Formula & Symmetry & Case & Method & Surface energy σ [J/m²] \\
\hline
AuEr & Pm-3m, #221 & (111) slab, terminated by half a plane of Au over Er & r2SCAN meta-GGA & 1.23 \\